First-principles data

the NO adlayer on the Si-terminated ZrSi<sub>2</sub>(021) surface (c < a < b) (0.92 nm² cell) was studied in harmonic free energies on r²SCAN+rVV10//rev-vdW-DF2 (remark: not checked against measurements; rough, and ignores reactions; a lower bound, as no denser layer was counted), where its θ<sub>eq</sub> at 200 °C and 10 Pa NO equals 10.9 per nm², its θ<sub>eq</sub> at 300 °C and 10 Pa NO equals 9.8 per nm² and its θ<sub>eq</sub> at 400 °C and 10 Pa NO equals 8.7 per nm².
an adlayer of atomic O on Si-terminated Mo5Si3(110) (1.01 nm² cell) was studied in harmonic free energies on optB88-vdW//rev-vdW-DF2 (remark: not checked against measurements; rough, and ignores reactions; a lower bound, as no denser layer was counted), where its θ<sub>eq</sub> at 200 °C and 10 Pa O<sub>2</sub> equals 23.9 per nm², its θ<sub>eq</sub> at 300 °C and 10 Pa O<sub>2</sub> equals 23.9 per nm² and its θ<sub>eq</sub> at 400 °C and 10 Pa O<sub>2</sub> equals 23.9 per nm².
an adlayer of atomic H on Co/Si-terminated CoSi2(110) (1.21 nm² cell) was studied in harmonic free energies on r²SCAN+rVV10//rev-vdW-DF2 (remark: not checked against measurements; rough, and ignores reactions), where its θ<sub>eq</sub> at 200 °C and 10 Pa H<sub>2</sub> equals 0.0 per nm², its θ<sub>eq</sub> at 300 °C and 10 Pa H<sub>2</sub> equals 0.0 per nm² and its θ<sub>eq</sub> at 400 °C and 10 Pa H<sub>2</sub> equals 0.0 per nm².
an adlayer of atomic Cl on Si/Ti-terminated Ti5Si3(0001) (1.44 nm² cell) was studied in harmonic free energies on r²SCAN+rVV10//rev-vdW-DF2 (remark: not checked against measurements; rough, and ignores reactions; a lower bound, as no denser layer was counted), where its θ<sub>eq</sub> at 200 °C and 10 Pa Cl<sub>2</sub> equals 11.1 per nm², its θ<sub>eq</sub> at 300 °C and 10 Pa Cl<sub>2</sub> equals 11.1 per nm² and its θ<sub>eq</sub> at 400 °C and 10 Pa Cl<sub>2</sub> equals 8.3 per nm².
Within harmonic free energies on r²SCAN+rVV10//rev-vdW-DF2, an overlayer of F atoms on the mixed Ni/Si termination of NiSi(010) (axes chosen so that b < a < c) (1.16 nm² cell) (remark: not checked against measurements; rough, and ignores reactions; a lower bound, as no denser layer was counted) is found to have a θ<sub>eq</sub> at 200 °C and 10 Pa F<sub>2</sub> of 14.7 per nm², a θ<sub>eq</sub> at 300 °C and 10 Pa F<sub>2</sub> of 14.7 per nm² and a θ<sub>eq</sub> at 400 °C and 10 Pa F<sub>2</sub> of 14.7 per nm².
Within harmonic free energies on r²SCAN+rVV10//rev-vdW-DF2, an adlayer of H atoms on Mo/Si-terminated t-MoSi<sub>2</sub>(110) (1.25 nm² cell) (remark: not checked against measurements; rough, and ignores reactions) is found to have a θ<sub>eq</sub> at 200 °C and 10 Pa H<sub>2</sub> of 0.0 per nm², a θ<sub>eq</sub> at 300 °C and 10 Pa H<sub>2</sub> of 0.0 per nm² and a θ<sub>eq</sub> at 400 °C and 10 Pa H<sub>2</sub> of 0.0 per nm².
an adlayer of NH3 on Si-terminated PtSi(011) (axes b < a < c) (1.58 nm² cell) was studied in harmonic free energies on RPBE//rev-vdW-DF2 (remark: not checked against measurements; rough, and ignores reactions), where its θ<sub>eq</sub> at 200 °C and 10 Pa NH<sub>3</sub> equals 0.0 per nm², its θ<sub>eq</sub> at 300 °C and 10 Pa NH<sub>3</sub> equals 0.0 per nm² and its θ<sub>eq</sub> at 400 °C and 10 Pa NH<sub>3</sub> equals 0.0 per nm².
Within harmonic free energies on r²SCAN+rVV10//rev-vdW-DF2, an adlayer of NH3 on Ni(111) (0.85 nm² cell) (remark: not checked against measurements; rough, and ignores reactions) is found to have a θ<sub>eq</sub> at 200 °C and 10 Pa NH<sub>3</sub> of 0.0 per nm², a θ<sub>eq</sub> at 300 °C and 10 Pa NH<sub>3</sub> of 0.0 per nm² and a θ<sub>eq</sub> at 400 °C and 10 Pa NH<sub>3</sub> of 0.0 per nm².
NH<sub>3</sub> overlayer on Ir(111) (1.03 nm² cell) was studied in harmonic free energies on optB88-vdW//rev-vdW-DF2 (remark: rough, and ignores reactions), where its θ<sub>eq</sub> at 200 °C and 10 Pa NH<sub>3</sub> equals 1.0 per nm², its θ<sub>eq</sub> at 300 °C and 10 Pa NH<sub>3</sub> equals 0.0 per nm² and its θ<sub>eq</sub> at 400 °C and 10 Pa NH<sub>3</sub> equals 0.0 per nm².
Within harmonic free energies on rev-vdW-DF2, an overlayer of NO species on the ScSi(010) slab terminated by both Sc and Si atoms (bulk axes c < a < b) (1.16 nm² cell) (remark: not checked against measurements; rough, and ignores reactions; a lower bound, as no denser layer was counted) is found to have a θ<sub>eq</sub> at 200 °C and 10 Pa NO of 8.6 per nm², a θ<sub>eq</sub> at 300 °C and 10 Pa NO of 8.6 per nm² and a θ<sub>eq</sub> at 400 °C and 10 Pa NO of 8.6 per nm².
an atomic O adlayer on Si-terminated HfSi(210) (b < c < a) (1.07 nm² cell) was studied in harmonic free energies on RPBE//rev-vdW-DF2 (remark: not checked against measurements; rough, and ignores reactions; a lower bound, as no denser layer was counted), where its θ<sub>eq</sub> at 200 °C and 10 Pa O<sub>2</sub> equals 15.0 per nm², its θ<sub>eq</sub> at 300 °C and 10 Pa O<sub>2</sub> equals 15.0 per nm² and its θ<sub>eq</sub> at 400 °C and 10 Pa O<sub>2</sub> equals 15.0 per nm².
NO adlayer on the Hf/N-terminated HfN(100) surface (1.03 nm² cell) was studied in harmonic free energies on r²SCAN+rVV10//rev-vdW-DF2 (remark: not checked against measurements; rough, and ignores reactions; a lower bound, as no denser layer was counted), where its θ<sub>eq</sub> at 200 °C and 10 Pa NO equals 7.8 per nm², its θ<sub>eq</sub> at 300 °C and 10 Pa NO equals 7.8 per nm² and its θ<sub>eq</sub> at 400 °C and 10 Pa NO equals 7.8 per nm².
NH<sub>3</sub> overlayer on Rh(111) (1.01 nm² cell) was studied in harmonic free energies on RPBE//rev-vdW-DF2 (remark: rough, and ignores reactions), where its θ<sub>eq</sub> at 200 °C and 10 Pa NH<sub>3</sub> equals 0.0 per nm², its θ<sub>eq</sub> at 300 °C and 10 Pa NH<sub>3</sub> equals 0.0 per nm² and its θ<sub>eq</sub> at 400 °C and 10 Pa NH<sub>3</sub> equals 0.0 per nm².
Cl/Pt(111) adlayer system with atomic Cl (1.29 nm² cell) was studied in harmonic free energies on rev-vdW-DF2 (remark: rough, and ignores reactions), where its θ<sub>eq</sub> at 200 °C and 10 Pa Cl<sub>2</sub> equals 7.8 per nm², its θ<sub>eq</sub> at 300 °C and 10 Pa Cl<sub>2</sub> equals 7.8 per nm² and its θ<sub>eq</sub> at 400 °C and 10 Pa Cl<sub>2</sub> equals 7.8 per nm².
AlF overlayer on Ru(0001) (1.02 nm² cell) was studied in harmonic free energies on r²SCAN+rVV10//rev-vdW-DF2 (remark: not checked against measurements; rough, and ignores reactions; a lower bound, as no denser layer was counted), where its θ<sub>eq</sub> at 200 °C and 10 Pa AlF equals 15.7 per nm², its θ<sub>eq</sub> at 300 °C and 10 Pa AlF equals 15.7 per nm² and its θ<sub>eq</sub> at 400 °C and 10 Pa AlF equals 15.7 per nm².
Within harmonic free energies on rev-vdW-DF2, an overlayer of NH<sub>3</sub> on Al-terminated Al<sub>3</sub>Ti(110) (1.4 nm² cell) (remark: not checked against measurements; rough, and ignores reactions) is found to have a θ<sub>eq</sub> at 200 °C and 10 Pa NH<sub>3</sub> of 0.0 per nm², a θ<sub>eq</sub> at 300 °C and 10 Pa NH<sub>3</sub> of 0.0 per nm² and a θ<sub>eq</sub> at 400 °C and 10 Pa NH<sub>3</sub> of 0.0 per nm².
Within harmonic free energies on optB88-vdW//rev-vdW-DF2, an adlayer of PF3 on Ni-terminated δ-Ni2Si(100) (axes b < a < c) (1.05 nm² cell) (remark: not checked against measurements; rough, and ignores reactions) is found to have a θ<sub>eq</sub> at 200 °C and 10 Pa PF<sub>3</sub> of 3.8 per nm², a θ<sub>eq</sub> at 300 °C and 10 Pa PF<sub>3</sub> of 3.8 per nm² and a θ<sub>eq</sub> at 400 °C and 10 Pa PF<sub>3</sub> of 0.0 per nm².
Within harmonic free energies on RPBE//rev-vdW-DF2, an adsorbed NH<sub>3</sub> layer on Mo–N-terminated β-phase Mo<sub>2</sub>N(001) (1.08 nm² cell) (remark: not checked against measurements; rough, and ignores reactions) is found to have a θ<sub>eq</sub> at 200 °C and 10 Pa NH<sub>3</sub> of 0.0 per nm², a θ<sub>eq</sub> at 300 °C and 10 Pa NH<sub>3</sub> of 0.0 per nm² and a θ<sub>eq</sub> at 400 °C and 10 Pa NH<sub>3</sub> of 0.0 per nm².
Within harmonic free energies on r²SCAN+rVV10//rev-vdW-DF2, atomic I adlayer on Al-terminated NiAl(100) (1.0 nm² cell) (remark: not checked against measurements; rough, and ignores reactions) is found to have a θ<sub>eq</sub> at 200 °C and 10 Pa I2 of 7.0 per nm², a θ<sub>eq</sub> at 300 °C and 10 Pa I2 of 7.0 per nm² and a θ<sub>eq</sub> at 400 °C and 10 Pa I2 of 7.0 per nm².